Simulation summary

r2SCAN+rVV10 predicts that SnGeSi4N8 (#6) (remark: doubtful: it includes the strain energy of another functional's geometry) has an excess enthalpy over a mechanical mixture of Pm SnSi2N4 and Pm GeSi2N4 of 13.73 meV per atom.